Calculated properties

Calculations on BaFeH6Rb in #216 with r²SCAN yield an electron occupation of the 1s subshell per hydrogen atom of 1.4 and a H 1s-band center vs. VBM (occupied states) of -3.04 eV.
With r²SCAN with spin–orbit coupling, we obtain for VNi14Pt in P4/mmm an anisotropy constant K of 0.36 MJ/m³, a MCA energy of 0.030 meV per magnetic atom, a μ₀H_a of 1.9 T, a magnetic hardness parameter √(K/(μ₀M_s²)) of 1.43 and a theoretical limit of the magnetic energy product (BH)_max of 44 kJ/m³.
Calculations on AsCuGa2S2 in #119 with r²SCAN yield a root mean square atomic displacement (S, ∥ c, 298 K) of 0.091 Å and an rms displacement of S perpendicular to c at 298 K of 0.090 Å.
With r²SCAN, we obtain for the Mössbauer hyperfine parameters of 193Ir in Ga3IrRh2Zr3 in #189 an Ir quadrupole splitting of 4.47 mm/s, an Ir-site V_zz of 29.0 ×10²¹ V/m² and an EFG asymmetry (Ir) of 0.00.
With r²SCAN with spin–orbit coupling, we obtain for Cr13Mo3 in #38 an anisotropy constant K of 0.032 MJ/m³ and a MCA energy of 0.0033 meV per magnetic atom.
Calculations on Co3Cr8NiS16 in #25 with r²SCAN yield a cohesive energy of the solid of 4.28 eV per atom and a density of 3.99 g/cc.
With G0W0 from r²SCAN, plus r²SCAN's shift by spin-orbit coupling, we obtain for AgAsSe2 in #166 (r²SCAN-relaxed geometry) a calculated lowest direct bandgap of 1.08 eV. Experiment gives AgAsSe2 (rocksalt (B1), Fm-3m) a band gap of 0.9 eV.
Calculations on the 197Au Mössbauer spectrum of Nb2WAu in Cmmm with r²SCAN yield an Au quadrupole splitting of 1.70 mm/s, an Au-site V_zz of 14.4 ×10²¹ V/m² and an EFG asymmetry (Au) of 0.83.
Calculations on Mg(In) in ordered In0.25Ga0.75N in #215 (reservoirs: phases into which the host would decompose) with r²SCAN with HSE06 band edges (remark: further charges may be stable) yield a ΔH_f (E_F = E_VBM + E_g/2) of 0.85 eV.
Calculations on a PtSn2 contact on InP(001) with r²SCAN with HSE06 band edges (remark: this method failed its lab check) yield a Φ_Bn of 0.55 eV and a Φ_Bp of 0.79 eV.
With r²SCAN+rVV10 and r²SCAN, we obtain for Mg5Sb4Sr in #164 an electron polaron effective mass of 0.41 m₀.
Calculations on the Mössbauer hyperfine parameters of 197Au in AuScSnTe3 in #63 with r²SCAN+rVV10 yield an Au quadrupole splitting of 0.30 mm/s, an Au-site V_zz of 2.64 ×10²¹ V/m² and an EFG asymmetry (Au) of 0.58.